DFT results

Compound; Symmetry; System; Method; Remark; Result
Mg3 N4 Sn1 Sr1; Cm; -; r2SCAN meta-GGA; signs depend on the cell's orientation; "Pockels coefficient r31 6.27 pm/V; Pockels coefficient r53 3.70 pm/V; Pockels coefficient r11 2.94 pm/V; Pockels coefficient r62 -2.64 pm/V; Pockels coefficient r33 -1.74 pm/V; Pockels coefficient r21 1.16 pm/V"
Fe1 Mg1 O4 Si1; Pnma; at 600 K; r2SCAN+U; -; "phonon frequency below which 50% of the heat is carried for a grain size of 100 nm 95 cm⁻¹; phonon frequency below which 90% of the heat is carried for a grain size of 100 nm 318 cm⁻¹"
TeSe2; P21; -; r2SCAN and r2SCAN+rVV10; -; highest polar longitudinal optical phonon frequency 227 cm⁻¹
Ni1 O6 Se1 Zn2; C2/c; at 600 K; r2SCAN+U; -; "phonon thermal conductivity along the a axis 4.3 W/(m·K); b-direction phonon thermal conductivity kph 5.7 W/(m·K); c-axis phonon thermal conductivity kph 6.2 W/(m·K)"
Co5 Fe1 S8; F-43m; at 600 K; r2SCAN meta-GGA; -; "median mean free path (MFP) of heat-conducting phonons 48 nm; median vg of heat-carrying phonons 3.3 km/s; median lifetime of heat-carrying phonons 12 ps"
Al1 Ba1 Ge1; P-6m2; -; r2SCAN meta-GGA; -; "thermal expansion coefficient along the a axis at 300 K 6.2 ppm/°C; axial thermal expansivity (1/b)(db/dT) at 300 K 6.2 ppm/°C; lattice thermal expansion coefficient (1/c)(dc/dT) at 300 K 45.0 ppm/°C"
La4 N2 S1 Te2; C2/m; -; HSE06 + spin-orbit coupling; -; "intrinsic S(600 K) along the σ_max axis -804 μV K⁻¹; intrinsic S(900 K) along the σ_max axis -496 μV K⁻¹; thermopower S at 600 K (undoped, direction of second-highest electrical conductivity) 1013 μV K⁻¹; thermopower S at 900 K (undoped, direction of second-highest electrical conductivity) 725 μV K⁻¹; intrinsic S at T = 600 K along the principal axis with the smallest σ 54 μV K⁻¹; intrinsic S at T = 900 K along the principal axis with the smallest σ 48 μV K⁻¹"
B2 Dy2 Na2 O10 Te1; P21/c; -; r2SCAN meta-GGA; -; "frequency of the highest phonon mode 1469 cm⁻¹; zone-center wavenumber νLO of the highest longitudinal mode 1465 cm⁻¹; mean vibrational frequency 440 cm⁻¹; Debye temperature θD from the average phonon frequency 845 K; width of the largest phonon bandgap 212 cm⁻¹; E_ZPE 81.9 meV per atom"
In2 O5 V1; Pna21; at 600 K; r2SCAN+U; -; "cubic-to-harmonic force ratio in percent at classical thermal displacements 22; four-phonon scattering as a percentage of all scattering of heat-carrying phonons 7; percentage contribution of tunneling to thermal conductivity 31"
Ba3 Cl2 In2 O5; I4/mmm; holes; r2SCAN + spin-orbit coupling; -; "maximum PF/τ at 300 K 9.1 ×10¹⁰ W/(m K² s); maximum PF/τ at 600 K 17 ×10¹⁰ W/(m K² s); maximum PF/τ at 900 K 25 ×10¹⁰ W/(m K² s)"
Al1 Ga1 Sb2; P-4m2; at 300 K; r2SCAN+rVV10; -; "cubic-to-harmonic force ratio in percent at classical thermal displacements 16; four-phonon scattering as a percentage of all scattering of heat-carrying phonons 21; percentage contribution of tunneling to thermal conductivity 0.00"
Ba4 O12 Ti1 Zr3; I4mm; -; r2SCAN meta-GGA; -; "Ba rms vibrational amplitude per axis at 0 K 3.7 pm; Ba rms vibrational amplitude per axis at 300 K 8.3 pm"
BeSeO3·H2O; P212121; -; r2SCAN meta-GGA; -; "average on-site IFC (Be) 255 N/m; average on-site IFC (H) 243 N/m; average on-site IFC (Se) 575 N/m; average on-site IFC (O) 350 N/m"
Ge2TeSe; R-3m; holes; HSE06 + spin-orbit coupling; -; "thermoelectric power at 900 K and a carrier density of 1e+18 cm⁻³ 155 μV K⁻¹; thermoelectric power at 900 K and a carrier density of 1e+19 cm⁻³ 293 μV K⁻¹; thermoelectric power at 900 K and a carrier density of 1e+20 cm⁻³ 205 μV K⁻¹; thermoelectric power at 900 K and a carrier density of 1e+21 cm⁻³ 105 μV K⁻¹"
La2 S5 Zr1; Pnma; -; r2SCAN meta-GGA; -; "frequency of the highest phonon mode 342 cm⁻¹; zone-center wavenumber νLO of the highest longitudinal mode 342 cm⁻¹; mean vibrational frequency 193 cm⁻¹; Debye temperature θD from the average phonon frequency 370 K; width of the largest phonon bandgap 0 cm⁻¹; E_ZPE 35.9 meV per atom"
F7 Sn1 Y1; P21/c; -; r2SCAN meta-GGA; -; "vibrational free energy at 50 K 52 meV per atom; vibrational free energy at 100 K 49 meV per atom; vibrational free energy at 200 K 37 meV per atom; vibrational free energy at 298 K 16 meV per atom; vibrational free energy at 600 K -88 meV per atom; vibrational free energy at 1000 K -283 meV per atom"
Ge1 Sb2 Te4; R3m; electron carriers; r2SCAN + spin-orbit coupling; The undoped crystal's own electrons and holes change the coefficient by 10 μV/K or more up to 10¹⁹ per cm³ at 300 K, up to 10²⁰ at 600 K and up to 10²⁰ at 900 K, and the second set's often at heavier doping and lower temperature too. Those values, of which some even have their sign reversed, hang on the overlap, and on giving electrons and holes the same relaxation time. r2SCAN can close a real gap. HSE06 gives these bands no gap; "thermoelectric power at 600 K and a carrier density of 1e+18 cm⁻³ 24 μV K⁻¹; thermoelectric power at 600 K and a carrier density of 1e+19 cm⁻³ 13 μV K⁻¹; thermoelectric power at 600 K and a carrier density of 1e+20 cm⁻³ -60 μV K⁻¹; thermoelectric power at 600 K and a carrier density of 1e+21 cm⁻³ -104 μV K⁻¹"
Ni4 O5 Zn1; Immm; at 600 K; r2SCAN+U; -; "50% thermal conductivity accumulation frequency 70 cm⁻¹; 90% thermal conductivity accumulation frequency 232 cm⁻¹"
Ag2TeS; Cmc21; -; r2SCAN+rVV10; -; average volume per atom 24 Å³ per atom
O9 P2 U2; Cmce; -; r2SCAN+U; -; "RMS atomic displacement (U, a axis, 298 K) 0.079 Å; root-mean-square displacement of uranium atoms along b at 298 K 0.063 Å; u_rms,∥c(U, 298 K) 0.070 Å; RMS atomic displacement (P, a axis, 298 K) 0.087 Å; root-mean-square displacement of phosphorus atoms along b at 298 K 0.070 Å; u_rms,∥c(P, 298 K) 0.069 Å"
S3 Sn1 Zr1; Pnma; -; r2SCAN + spin-orbit coupling; The undoped crystal's own electrons and holes change the coefficient by 10 μV/K or more up to 10¹⁸ per cm³ at 900 K, and the second set's often at heavier doping and lower temperature too. Those values hang on the gap, and on giving electrons and holes the same relaxation time. r2SCAN usually makes a gap too narrow. HSE06 gives these bands a gap of 1.52 eV; "intrinsic Seebeck coefficient at 600 K with DOS scattering 276 μV K⁻¹; intrinsic Seebeck coefficient at 900 K with DOS scattering 89 μV K⁻¹"
double perovskite Cs2NaFeCl6; Fm-3m; at 300 K; r2SCAN+U+rVV10; -; "κL 0.88 W/(m·K); lattice thermal conductivity κl in the absence of isotopic disorder 0.89 W/(m·K); κL at 100 nm grain size 0.76 W/(m·K); phonon thermal diffusivity 0.61 mm²/s; isochoric volumetric heat capacity 1.46 MJ/(m³ K); heat-capacity-weighted anharmonic linewidth-to-frequency ratio in percent 5.7"
Cd2Si2As3P; C2; at 300 K; r2SCAN meta-GGA; -; "intragranular κ_lat along the a axis (grain size 100 nm) 2.6 W/(m·K); lattice thermal conductivity κL of an individual 100 nm crystallite along the b axis 3.0 W/(m·K); c-axis κph within one 100 nm crystallite 3.0 W/(m·K)"
Be2 Ge1 P4 Si1; I-4; electron carriers; r2SCAN + spin-orbit coupling; The undoped crystal's own electrons and holes change the coefficient by 10 μV/K or more up to 10¹⁸ per cm³ at 900 K, and the second set's often at heavier doping and lower temperature too. Those values hang on the gap, and on giving electrons and holes the same relaxation time. r2SCAN usually makes a gap too narrow. HSE06 gives these bands a gap of 1.55 eV; "maximum PF/τ at 300 K 6.8 ×10¹⁰ W/(m K² s); maximum PF/τ at 600 K 23 ×10¹⁰ W/(m K² s); maximum PF/τ at 900 K 46 ×10¹⁰ W/(m K² s)"
CaZnPb; P63mc; electrons; r2SCAN + spin-orbit coupling; The undoped crystal's own electrons and holes change the coefficient by 10 μV/K or more up to 10²¹ per cm³ at 300 K, up to 10²¹ at 600 K and up to 10²¹ at 900 K, and the second set's often at heavier doping and lower temperature too. Those values hang on the overlap, and on giving electrons and holes the same relaxation time. r2SCAN can close a real gap. HSE06 gives these bands no gap; "thermoelectric power at 300 K and a carrier density of 1e+18 cm⁻³ -30 μV K⁻¹; thermoelectric power at 300 K and a carrier density of 1e+19 cm⁻³ -31 μV K⁻¹; thermoelectric power at 300 K and a carrier density of 1e+20 cm⁻³ -32 μV K⁻¹; thermoelectric power at 300 K and a carrier density of 1e+21 cm⁻³ -28 μV K⁻¹"
Co1 O6 Te1 Zn2; C2/c; at 300 K; r2SCAN+U; -; "phonon thermal conductivity along the a axis 8.3 W/(m·K); b-direction phonon thermal conductivity kph 12 W/(m·K); c-axis phonon thermal conductivity kph 13 W/(m·K)"
RbPt2S3; R-3m; holes; HSE06 + spin-orbit coupling; -; "maximum PF/τ at 300 K 15 ×10¹⁰ W/(m K² s); maximum PF/τ at 600 K 18 ×10¹⁰ W/(m K² s); maximum PF/τ at 900 K 22 ×10¹⁰ W/(m K² s)"
As1 Ba1 F5; P-1; -; r2SCAN meta-GGA; -; "average on-site IFC (Ba) 97 N/m; average on-site IFC (As) 369 N/m; average on-site IFC (F) 103 N/m"
B6 Ba7 O18 Pt1; R-3; at 300 K; r2SCAN meta-GGA; -; "phonon frequency below which 50% of the heat is carried for a grain size of 100 nm 41 cm⁻¹; phonon frequency below which 90% of the heat is carried for a grain size of 100 nm 118 cm⁻¹"
La1 S6 Sc3; P21/m; holes; r2SCAN + spin-orbit coupling; The undoped crystal's own electrons and holes change the coefficient by 10 μV/K or more up to 10¹⁸ per cm³ at 900 K, and the second set's often at heavier doping and lower temperature too. Those values hang on the gap, and on giving electrons and holes the same relaxation time. r2SCAN usually makes a gap too narrow. HSE06 gives these bands a gap of 1.45 eV; "maximum PF/τ at 300 K 3.9 ×10¹⁰ W/(m K² s); maximum PF/τ at 600 K 8.9 ×10¹⁰ W/(m K² s); maximum PF/τ at 900 K 12 ×10¹⁰ W/(m K² s)"
Ba2 Bi2 O2 S3; C2/m; at 300 K; r2SCAN+rVV10; -; "median vg (heat carriers, highest-κ direction) 1.4 km/s; median lifetime of heat-carrying phonons along the direction of highest thermal conductivity 4.4 ps"
O11 Ti4 Y2; C2/c; at 300 K; r2SCAN meta-GGA; -; "phonon frequency below which 50% of the heat is carried for a grain size of 100 nm 77 cm⁻¹; phonon frequency below which 90% of the heat is carried for a grain size of 100 nm 298 cm⁻¹"